Simulation summary

- Ni3AsS, (010) film, about 13 Å thick (on the ordered crystal's own axes): GGA-PBEsol a-axis length 3.639 Å, lattice parameter b 5.746 Å, average distance from each atom to its closest neighbor 2.188 Å, separation of the outermost nuclei along the surface normal 11.22 Å
- SiSSe (Cmmm): r²SCAN+D3(BJ) a-axis length 8.549 Å, lattice parameter b 9.910 Å, cell parameter along the c axis 3.505 Å
- LaSc5Al4 (P4/mmm): r2SCAN meta-GGA a-axis length 3.375 Å, cell parameter along the c axis 18.84 Å
- ordered Sn0.125Ge0.75Si0.125 (I-4), substitutional arsenic on the germanium site (site 2 of 3), 1 out of 24: r2SCAN meta-GGA a-axis length 5.791 Å, cell parameter along the c axis 11.46 Å, average distance from the dopant site to its 4 nearest neighbors 2.546 Å, change in average atomic volume 1.036 %
- Rh4Pt5, thin film exposing the (110) face, thickness ≈ 12 Å, indexed as {100} in the underlying cubic cell: GGA-PBEsol a-axis length 3.854 Å, lattice parameter b 11.57 Å, average distance from each atom to its closest neighbor 2.675 Å, separation of the outermost nuclei along the surface normal 9.521 Å
- AuPd2InSn2 (P-3m1): r2SCAN meta-GGA a-axis length 4.548 Å, cell parameter along the c axis 6.764 Å, D_calc 10.45 g/cm^3, average distance from each atom to its closest neighbor 2.797 Å, smallest interatomic separation 2.731 Å
- Pd8Al (I4/mmm): r2SCAN meta-GGA a-axis length 8.270 Å, cell parameter along the c axis 3.870 Å, D_calc 11.02 g/cm^3, average distance from each atom to its closest neighbor 2.715 Å, smallest interatomic separation 2.703 Å
- Na2H2Ni3P2O10 (P-1), substitutional sulfur on the oxygen site (site 3 of 4), 1 out of 20: r2SCAN meta-GGA a-axis length 5.050 Å, lattice parameter b 5.676 Å, cell parameter along the c axis 7.675 Å, average distance from the dopant site to its nearest neighbor 2.043 Å, change in average atomic volume 3.714 %